Computed values

isolated Nb adatom on Pd(111) by transition-state theory on PBEsol (remark: the same calculation in r2SCAN+rVV10 missed its lab check on barriers; only a scale, as the barrier is under 3 kT) => single-path hopping rate in the most favourable direction at 250 °C 3.7e+11 s⁻¹, single-path hopping rate in the most favourable direction at 400 °C 6.2e+11 s⁻¹
ferroelectric Pca2_1 Hf0.5Zr0.5O2(001) film sandwiched between N-terminated TiN(111) electrodes under short-circuit conditions, 8 cation planes thick, ordered alloy, rock-salt TiN strained to fit the film, abrupt single-domain model, polarization counted from cubic fluorite, with 1/2 H added for each outermost cation at its top interface, polarized toward the top interface, at the interface that the polarization points toward by r²SCAN+rVV10 (remark: not checked against measurements; an electrode reconstructed; the film reconstructed here) => interfacial Hf–Ti contact density (Hf in the film, Ti in the electrode) 10.1 per nm², shortest distance from a film hafnium atom to an electrode titanium atom 3.42 Å, average contact length d_avg from hafnium in the film to titanium in the electrode 3.60 Å
gaseous SbCl3(NMe3), name: trichloro(trimethylamine)antimony by G0W0@ωB97X-D3(BJ)//ωB97X-D3(BJ) (remark: not checked against measurements) => binding energy of occupied level 14, counted from the highest, with levels of like energy grouped 16.9 eV, binding energy of occupied level 15, counted from the highest, with levels of like energy grouped 18.0 eV, binding energy of occupied level 16, counted from the highest, with levels of like energy grouped 20.6 eV, binding energy of occupied level 17, counted from the highest, with levels of like energy grouped 23.7 eV, binding energy of occupied level 18, counted from the highest, with levels of like energy grouped 23.8 eV, binding energy of occupied level 19, counted from the highest, with levels of like energy grouped 24.5 eV
a-InGaZnO4 (cooling rate 3 K/ps), Zn atom (bonded to 5 O; 2.98 Å from the defect) at interstitial H (charge +1; as a hydroxyl; nearest metals In at 2.6 Å, In at 2.6 Å, In at 2.6 Å, Zn at 2.7 Å and Zn at 3.0 Å) by DFT-r2SCAN (remark: such values missed their lab check; a learned potential made the glass) => ⁶⁷Zn quadrupole coupling constant (C_Q) 11.5 MHz, quadrupolar asymmetry 0.88
amorphous Zr2Al2O7 network, reaction Zr-O + HBr → Zr-Br + H-O of one molecule with one Zr-O bond, at one 2.19 Å bond picked as typical, with the attacked Zr bonded to 7 O, and the leaving O to 1 Al and 3 Zr at angles of 101°, 105° and 114° to the bond by transition-state theory on r²SCAN+rVV10 (remark: not checked against measurements; a learned potential made the glass; other bonds change too; the search is unsure in glasses with a metal; the highest of 2 saddles; the attacked bond doesn't fully break; no tunnelling or back reaction) => lg k at 400 °C (rate constant k in s⁻¹, reactant molecule already beside the bond) 11.5, decadic logarithm of the rate in s⁻¹, normalised per bond, with the dissolved molecules in equilibrium with 1 bar of gas at 400 °C -28.1, lg k at 900 °C (rate constant k in s⁻¹, reactant molecule already beside the bond) 12.2, decadic logarithm of the rate in s⁻¹, normalised per bond, with the dissolved molecules in equilibrium with 1 bar of gas at 900 °C -14.1
Si3H8* → SiH3SiH2* + SiH3* on CoSi2(111) with Si termination and a CO precoverage of 3.6 per nm², 1.12 nm² cell by harmonic transition-state theory on RPBE//rev-vdW-DF2 => log10 of the reactive sticking probability at 300 °C, assuming no blocking by the layer -20.0
Ge (space group No. 227), interstitial Li at the perfect screw dislocation, Burgers vector 1/2⟨110⟩, line along ⟨110⟩, core structure: glide set, reconstructed with a double period, one defect per 16.1 Å of line by DFT-r2SCAN => nearest-neighbor distance of Li in bulk, q = +1 2.54 Å, Lowdin charge of Li, bulk defect in charge state +1 0.75 e
Bi3SbTe6 (space group No. 166), Mo in an interstitial position, an ordered alloy by DFT-HSE06 (remark: a lower state may be missing; a charge may not be stable; this method missed its lab check on levels) => 0–0 transition energy for hole capture starting from charge state +2 0.53 eV, relaxation energy E_rel (hole capture, initial charge +2) 0.59 eV, mean phonon energy E_ph for capture of a hole by the +2 charge state 12 meV, lower bound on the HR factor for hole capture at charge +2 50.1, classical barrier height E_b for nonradiative h⁺ capture at q = +2 0.00 eV
RhCl2* dissociation to RhCl* and Cl* on the Al/Rh-terminated RhAl(110) surface at a preadsorbed I coverage of 4.9 nm⁻², 1.01 nm² cell by harmonic transition-state theory on r²SCAN+rVV10//rev-vdW-DF2 (remark: the same calculation in rev-vdW-DF2 missed its lab check on clean surfaces' barriers; the saddle has no imaginary mode on a rigid slab) => lg(k_fwd/s⁻¹) at 200 °C 10.0, lg(k_fwd/s⁻¹) at 300 °C 10.5, lg(k_fwd/s⁻¹) at 400 °C 10.9, 300 °C reverse rate constant per site at unit coverages, log10(k/s⁻¹) 5.8
aqueous oxidation of the Si-Si bond of SiH2-SiH2 in the ring SiH2(SiH2)5 (a cluster model of amorphous silicon) by peracetic acid, 3 further explicit waters, etchant at 1 mol/L, one-step oxidation by PBE0-D3(BJ)/SMD//B3LYP-D4 (remark: this method missed its lab check) => ΔG‡ at 25 °C (maximum rise in G from the reactants or any prior minimum) 104.5 kJ mol⁻¹, common logarithm of the transition-state theory (TST) rate per bond per second in 1 molar etchant at 25 °C -5.5
SF6 adsorbed on θ-TaN(0001), with a full layer of NH in the places of the next N, coverage 1.12 per nm², intact by rev-vdW-DF2 (remark: not checked against measurements; an idealized termination; at best metastable, as a reacted form is lower in r2SCAN+rVV10) => adsorption energy, negative when adsorption is favourable -0.32 eV
hydroxylated monoclinic HfO2(-111) surface with terminal and bridging OH densities of 2.3 and 2.3 nm⁻², respectively, reaction Co(CO)3(NO) → Co(CO)2(NO)* + CO (neutral ligand's displacement), 1.31 nm² cell by HSE06-D3(BJ)//r²SCAN+rVV10 (remark: not checked against measurements; a higher saddle may lie on the way; a more strongly bound state lies off this path; its electronic state is in doubt) => activation energy with respect to the adsorbed reactant 0.78 eV, overall energy barrier including desorption (largest rise from any state to a later one) 0.84 eV